Compound & Symmetry & Case & Functional & Remark & Isotropic hyperfine parameter a for zirconium-91 [MHz] \\
\hline
monoclinic ZrO2 & P21/c & Ta on Zr's site, charge 0, spin 1/2, about C1 symmetry, nucleus: Zr with 7 O at 2.05 to 2.28 Å, 3.44 Å from the atom with the most spin & DD-PBE0 on HSE06 geometries & hardly checked against measurements for such a metal; the isotropic part is numerically unsure by about 3 MHz; the isotropic part lacks core polarization & -12.9 \\